DFT results

Q: What does DFT (r2SCAN) give for TlIrTeO6 (Imma)?
A: The sizes of spin moments (with spin-orbit coupling, Ir) is 0.59 μB.

Q: What does DFT (r2SCAN) give for Mg3HfAu4 (P4/mmm)?
A: The sizes of spin moments (with spin-orbit coupling, Hf) is 0.29 μB.

Q: What does DFT (r2SCAN) give for Tl3AcOs2O9 (P-3m1)?
A: The sizes of spin moments (with spin-orbit coupling, Os) is 0.47 μB.

Q: What does DFT (r2SCAN) give for CeIrGe (Pnma)?
A: The sizes of spin moments (with spin-orbit coupling, Ce) is 0.53 μB and the net spin moment (with spin-orbit coupling) is 0.76 μB per formula unit.

Q: What does r²SCAN+U+rVV10 give for MnSnCl4 (Pmn2_1)?
A: The sizes of spin moments (with spin-orbit coupling, Mn) is 4.37 μB.

Q: What does DFT (r2SCAN) give for K2CuPu3O12 (C2/m)?
A: The sizes of spin moments (with spin-orbit coupling, Cu) is 0.54 μB.

Task: estimate the DFT (r2SCAN) result for Co3Pt7 (C2/m).
Answer: sizes of spin moments (with spin-orbit coupling, Co) 2.24 μB, sizes of spin moments (with spin-orbit coupling, Pt) 0.34 μB and net spin moment (with spin-orbit coupling) 8.64 μB per formula unit

Task: estimate the r²SCAN+U result for Cu2Fe3Sn(PO4)6 (P1).
Answer: sizes of spin moments (with spin-orbit coupling, Cu) 0.82 μB, sizes of spin moments (with spin-orbit coupling, Fe) 3.97 μB and net spin moment (with spin-orbit coupling) 4.38 μB per formula unit